Simulation summary

Si on C's site in B4C [Cm] (on the 2a site with 6 B neighbours at a mean 1.74 Å) was studied in DD-RSH-CAM, where its d_NN(Si–B) at q = 0 equals 1.82 angstrom, its displacement of Si from the lattice site in charge state 0 equals 0.19 angstrom, its d_NN(Si–B) at q = -2 equals 1.87 angstrom and its displacement of Si from the lattice site in charge state -2 equals 0.35 angstrom.